Formula; Space group; Case; Functional; Remark; Result
Mg1 S2 Zn1; I-42d; (110)-oriented surface, 9.8 Å film; r²SCAN+D4; -; valence band maximum below the vacuum level 6.47 eV
Ag2Cu5; I4/mmm; (100) surface, 6.9 Å film; HSE06; doubtful: it includes the strain energy of another functional's geometry; specific surface energy 1.21 J/m^2
ZrRuRh2; P4/mmm; -; PBEsol+DMFT; -; "largest screened d-shell local moment in the paramagnetic phase 0.243 μ_B; largest instantaneous d-electron local moment 1.563 μ_B; m*/m_band 1.197"
Ru1 Ti1 V2; F-43m; (110)-oriented surface, 8.5 Å film; HSE06; doubtful: it includes the strain energy of another functional's geometry; specific surface energy 2.60 J/m^2
Cd1 Mg1 O2; Pmmn; (010)-oriented surface, 6.7 Å film; MS0; -; electron affinity χ 3.31 eV
Hf2WTiC4; R3m; neutral Ti-on-W antisite, 32-atom cell; LDA; -; N(E) within ~0.4 eV of EF 0.240 states/eV per atom
Ge1 Ni6 Se8 Sn1; Imm2; -; HSE06; doubtful: it includes the strain energy of another functional's geometry; formation energy referenced to the Amm2 phases of Ni3GeSe4 and Ni3SnSe4 0.973 meV atom⁻¹
LuO2; C2/m; Ti substituting for Lu, 1 in 8; HSE06; -; "computed largest energy gap near the Fermi level 1.471 eV; computed HOMO-LUMO gap 0.000 eV; total magnetic moment per cell 1 μ_B; maximum spin magnetic moment on a single atom 0.255 μ_B"
Ir3 Ti2 V1; P4/mmm; -; LDA; -; N(E) within ~0.2 eV of EF 1.145 states/eV per atom
Ca2 F1 P1; Pmmn; (010)-oriented surface, 4.2 Å film; r2SCAN; -; computed direct band gap 0.740 eV
Mo4 V1; C2/m; (100)-oriented surface, 12.6 Å film; HSE06; -; N(E) within ~0.2 eV of EF 0.521 states/eV per atom
Al1 In3 P4; I-42m; Pb replacing In (site 1 of 2), 1 in 12; r2SCAN; -; substitution energy E_sub 1.73 eV
Al1 Ga3 La4; C2/m; -; r2SCAN; -; bulk modulus 58 GPa
Ag2ZnSnTe4; I-42m; Cu substituting for Zn, 1 in 4; LDA; doubtful: it includes the strain energy of another functional's geometry; substitution energy E_sub 0.69 eV
C2 In1 Nb4 Se1; P-6m2; -; HSE06; -; N(E) within ~0.2 eV of EF 0.322 states/eV per atom
Cu1 Hf1 Sc2; -; slab model of the (110) surface, about 9 Å thick (on the ordered crystal's own axes), with Au for the outermost Cu; LDA; -; workfunction 3.12 eV
A15 W3Si; Pm-3n; Ge replacing Si, 25% Ge; PBEsol; -; N(E) within ~0.4 eV of EF 0.428 states/eV per atom
Ba1 Cu2 Ni1; R3m; neutral vacancy on the Ni sublattice, 32-atom cell, from the pure elements; r2SCAN; -; energy of formation 0.60 eV
Mg3 Sc1 Zn8; P3m1; neutral Sc on the Mg site (next to 1 Mg, 3 Sc and 12 Zn), 36-atom cell; r2SCAN; -; N(E) within ~0.4 eV of EF 0.372 states/eV per atom
Mn5 Si1; P4/mmm; (110)-oriented surface, 5.8 Å film; PBEsol+DMFT; -; "largest screened d-shell local moment in the paramagnetic phase 3.643 μ_B; largest instantaneous d-electron local moment 3.777 μ_B"
Ni3 Ta1; R-3m; -; HISS; -; computed E_gap 0.00 eV
In1 Ir4 Ti3; P4/mmm; neutral vacancy on the In sublattice, 32-atom cell, from the pure elements; optB88-vdW; doubtful: it includes the strain energy of another functional's geometry; energy of formation 1.18 eV
Au1 Bi2 K5; R-3m; Cs replacing K (next to 6 Bi and 8 K), 1 in 20; r²SCANh; -; "computed largest energy gap near the Fermi level 1.131 eV; computed HOMO-LUMO gap 1.131 eV"
Al5 Cu4 Rh1; P4/m; (110)-oriented surface, 9.3 Å film; vdW-DF; -; N(E) within ~0.2 eV of EF 0.321 states/eV per atom